First-principles data

When Ni3Pd2Co2 (space group Cm, monoclinic) (sheared by +4.5% between the [010] and [100] axes) is calculated with PBEsol, the mean nearest-neighbour distance is 2.470 angstrom, the shortest center-to-vertex distance in the Co coordination polyhedron is 2.433 angstrom and the d_max from Co to its first coordination shell is 2.634 angstrom.
When SnCd2S3 (space group Immm, orthorhombic) (in the Pb2SnS3 lattice) is calculated with r2SCAN, the mean nearest-neighbour distance is 2.864 angstrom and the mean bond length between the Cd site and its 6 nearest neighbours is 2.927 angstrom.
We ran r2SCAN on Ni2Li7 (space group P-31m, trigonal) (in the Li7Au2 lattice) and found that its mean nearest-neighbour distance is 2.610 angstrom and its mean bond length between the Ni site and its 12 nearest neighbours is 2.764 angstrom.
When Pt5S8Se2 (space group P-3m1, trigonal) (under uniaxial strain of +3% in the [1-100] direction, other dimensions fixed) is calculated with HSE06+D3, the mean nearest-neighbour distance is 2.403 angstrom, the shortest center-to-vertex distance in the Pt coordination polyhedron is 2.385 angstrom and the d_max from Pt to its first coordination shell is 2.488 angstrom.
We ran PBEsol on Cd2Co2AuRhTa2 (space group P-4m2, tetragonal) (+3% biaxial strain in (110), no Poisson relaxation) and found that its mean nearest-neighbour distance is 2.738 angstrom, its shortest center-to-vertex distance in the Co coordination polyhedron is 2.657 angstrom and its d_max from Co to its first coordination shell is 2.998 angstrom.
When Cr2Mn (space group C2/m) (+3% biaxial strain in the (010) plane, other dimensions held) is calculated with r2SCAN, the mean nearest-neighbour distance is 2.455 angstrom, the shortest center-to-vertex distance in the Cr coordination polyhedron is 2.452 angstrom and the d_max from Cr to its first coordination shell is 2.485 angstrom.
When 15R-ZnS (space group R3m) (+1.5% shear strain between [1-100] and [11-20]) is calculated with r2SCAN, the mean nearest-neighbour distance is 2.332 angstrom, the shortest center-to-vertex distance in the Zn coordination polyhedron is 2.330 angstrom and the d_max from Zn to its first coordination shell is 2.337 angstrom.
When GaMnIr2 (space group P4/mmm) (spins up-up-down) is calculated with PBEsol, the mean nearest-neighbour distance is 2.604 angstrom.